According to HSE06, cubic barium fluoride has a calculated electronic band gap of 8.76 eV. Experimentally, it has a band gap of 10.59 eV.
At the r2SCAN level, Ce₄Ga₂O₄S₅ (P1, triclinic) shows an ω_p of 0.48 eV, an rms Fermi velocity ⟨v_F²⟩^(1/2) of 0.46 ×10⁵ m/s, a product of resistivity and mean free path of 106 ×10⁻¹⁶ Ω m², a plasma frequency along the direction where it is lowest of 0.33 eV, a Drude plasma energy (maximum over directions) of 0.57 eV and a product of bulk resistivity and mean free path (ρ_0λ) along the optimal axis of 81.2 ×10⁻¹⁶ Ω m².